Computed values

| Compound | Case | Theory | Remark | ¹⁷O quadrupolar coupling constant C_Q [MHz] | ηQ |
|---|---|---|---|---|---|
| a-InGaZnO4 cooled at a rate of 3 × 10¹² K/s | O atom (bonded to 2 Ga and 1 Zn; 2.80 Å from the defect) at interstitial H (charge -1; as H on metal; nearest metals In at 1.7 Å, Zn at 2.5 Å, Ga at 2.7 Å, Ga at 2.7 Å and Ga at 3.6 Å) | r²SCAN | such values missed their lab check; a learned potential made the glass; usually not the lowest form at this charge; includes a lasting rearrangement of the glass | 4.71 | 0.28 |